First-principles data

formula; case; theory; remark; ¹³⁹La Fermi contact hyperfine coupling [MHz]; anisotropic ¹³⁹La hyperfine coupling constant b (A∥ = a + 2b) [MHz]
A-type La2O3; pair made of an Y atom occupying a La lattice site and a Zr atom occupying a La lattice site, charge 0, spin 1/2, about Cs symmetry, nucleus: La with 7 O at 2.34 to 2.77 Å, 6.46 Å from the atom with the most spin, mean of 2 alike; DD-PBE0 on HSE06 geometries; "this charge is never the stable one; the isotropic part lacks core polarization"; 16.3; -0.28